With HSE, we obtain for a Wᵢ center in 4H-SiC (4H polytype, charge +3, spin 1/2, about Cs symmetry, nucleus: C with 4 Si at 1.89 to 2.04 Å and 1 W at 2.17 Å, 2.17 Å from the atom with the most spin, mean of 2 alike) an isotropic ¹³C hyperfine coupling constant of 1.80 MHz, an anisotropic ¹³C HFC A_aniso (A∥ = A_iso + 2A_aniso) of 5.58 MHz, a spin density integrated over the atom's Voronoi cell of 0.057 electrons, a PAW-sphere s spin population of the atom of 0.001 electrons and an integrated p spin density inside the atomic PAW sphere of 0.027 electrons.